DFT results

Crystal, Space group, System, Theory, Remark, Result
orthorhombic Si2CN4, Aea2, rhodium at the carbon position, r²SCAN, this charge state isn't settled, "nearest-neighbour Rh–N distance, charge state 0 1.73 Å; off-center displacement of Rh (charge state 0) 1.05 Å; nearest-neighbour Rh–N distance, charge state -1 1.77 Å; off-center displacement of Rh (charge state -1) 1.27 Å"
YAl3N4, Cm, "Rh on Y's site, an ordered alloy", HSE06, -, "nearest-neighbour Rh–N distance, charge state +2 1.85 Å; off-center displacement of Rh (charge state +2) 0.05 Å; nearest-neighbour Rh–N distance, charge state +1 1.93 Å; off-center displacement of Rh (charge state +1) 0.05 Å; nearest-neighbour Rh–N distance, charge state 0 1.99 Å; off-center displacement of Rh (charge state 0) 0.10 Å"